DFT results

Calculations on H interstitial near the o-Hf0.5Zr0.5O2(100)/a-SiO2 interface (4.1 Å into the orthorhombic Hf0.5Zr0.5O2 from interface 2, bonded to 1 O at charge +1, bonded to 1 Hf + 2 Zr at charge -1) with HSE06 hybrid DFT (remark: one site in one model; the H stays a proton, with its electrons on the stack's own atoms; this method missed its lab check) yield an isotropic Zr-91 hyperfine coupling of the atom with the most spin (charge state 0) of 31.0 MHz.